Calculated properties

Calculations on atomic N/TaC(100), clean surface (coverage 0.78 per nm²) with r2SCAN+rVV10 yield a closest bonding distance of adsorbate N to surface Ta of 2.15 Å and a closest bonding distance of adsorbate N to surface C of 1.32 Å.